Tl2Cu2ZrSe4 (C2/m)
functional: r2SCAN meta-GGA
mean distance between the zirconium site and the 6 closest atoms: 2.726 angstrom